optB88-vdW//r²SCAN+rVV10 predicts that Mo(CO)6 adsorbed on a full inhibitor layer of ethanol (bound by EtOH → C2H5O* + ½ H2; 6.7 per nm²) on bare W(110) (1.48 nm² cell) (remark: not checked against measurements; it binds more strongly between the inhibitors) has an E<sub>ads</sub> of the molecule (negative = bound) of -0.54 eV. HSE06-D3(BJ)//r²SCAN+rVV10 predicts that bis(ethylbenzene)molybdenum adsorbed on a full inhibitor layer of trimethoxy(propyl)silane (bound by Si(nPr)(OMe)3 + H* → SiC5H13O2* + CH4O; 2.8 per nm²) on amorphous SiO<sub>2</sub> with 4.1 OH per 100 Å² of surface (1.45 nm² surface unit cell) (remark: not checked against measurements; one patch of a glass that a learned potential made; the slab has a lower form) has an E<sub>ads</sub> of the molecule (negative = bound) of -0.73 eV. r²SCAN+rVV10 predicts that dicarbonyl(cyclopentadienyl)(ethyl)ruthenium adsorbed on a full inhibitor layer of acetic acid (bound by AcOH → C2H3O2* + ½ H2; 7.6 per nm²), less one molecule per cell, on clean ruthenium (0001) surface (1.57 nm² surface unit cell) (remark: not checked against measurements) has an E<sub>ads</sub> of the molecule (negative = bound) of -0.51 eV. rev-vdW-DF2//r²SCAN+rVV10 gives Mo(C6H6)2 adsorbed on amorphous Al2O3 with 7.2 OH per nm² (1.11 nm² cell) (remark: not checked against measurements; a structure isn't fully relaxed; one patch of a glass that a learned potential made; the slab has a lower form) an E<sub>ads</sub> of the molecule (negative = bound) of -0.80 eV. rev-vdW-DF2//r²SCAN+rVV10 gives methoxo(methyl)bis(methylcyclopentadienyl)hafnium adsorbed on a full inhibitor layer of 3-hexyne (bound by hexyne → C6H9* + ½ H2; 2.7 per nm²) on clean copper (111) surface (1.48 nm² surface unit cell) (remark: not checked against measurements) an E<sub>ads</sub> of the molecule (negative = bound) of -0.62 eV. r²SCAN+rVV10 predicts that HfCl4 adsorbed on a full inhibitor layer of (dimethylamino)trimethylsilane (bound by SiMe3(NMe2) + H* → SiC3H9* + C2H7N; 2.0 per nm²) on OH/NH-covered β-Si<sub>3</sub>N<sub>4</sub>(0001), with 6.0 OH nm⁻² and 6.0 NH nm⁻² (1.50 nm² surface unit cell) (remark: not checked against measurements; the slab has a lower form) has an E<sub>ads</sub> of the molecule (negative = bound) of -0.35 eV. RPBE//r²SCAN+rVV10 gives trimethoxy(propyl)silane adsorbed on clean molybdenum (110) surface (1.12 nm² surface unit cell) (remark: not checked against measurements; the adsorbed molecule has a nearly broken bond) an E<sub>ads</sub> of the molecule (negative = bound) of 0.34 eV. optB88-vdW//r²SCAN+rVV10 gives bis(ethylbenzene)molybdenum adsorbed on a full inhibitor layer of trimethoxy(propyl)silane (bound by Si(nPr)(OMe)3 → SiC5H13O2* + CH3O*; 1.7 per nm²) on clean TiN(100) (1.78 nm² surface unit cell) (remark: not checked against measurements) an E<sub>ads</sub> of the molecule (negative = bound) of -0.85 eV.